At the PBEsol level, γ-MoC(11-20) surface (8.7-Å-thick slab) shows a surface energy γ of 3.75 J/m².